Computed values

| Formula | Symmetry | System | Theory | Remark | Atomic spin population (Voronoi partitioning) [electrons] |
|---|---|---|---|---|---|
| monoclinic HfO2 | - | Si_Hf-Nb_Hf complex, charge 0, spin 1/2, about C1 symmetry, nucleus: Nb with 7 O at 2.01 to 2.27 Å, part of the defect and with the most spin | r2SCAN on HSE06 geometries | - | 0.737 |
| wurtzite AlN | P63mc | Ti on Al's site next to Y on Al's site, charge -1, spin 1, about Cs symmetry, nucleus: Y with 5 N at 2.12 to 2.80 Å, part of the defect, 3.11 Å from the atom with the most spin | PBEsol on HSE06 geometries | - | 0.094 |
| HfZrO4 | Pc | point defect Fe_Hf, polar orthorhombic phase, Hf and Zr in alternate (001) planes, charge +1, spin 5/2, about C1 symmetry, nucleus: Zr with 7 O at 2.03 to 2.25 Å, 3.31 Å from the atom with the most spin | DD-PBE0 on HSE06 geometries | a lower, rearranged state exists | 0.003 |
| HfSiO4 | I41/amd | Y_Hf-Si_Hf complex, charge 0, spin 1/2, about Cs symmetry, nucleus: O with 1 Si at 1.61 Å and 2 Hf at 2.12 to 2.27 Å, 2.7 Å from the atom with the most spin, mean of 2 alike | r2SCAN on HSE06 geometries | a lower, rearranged state exists | 0.036 |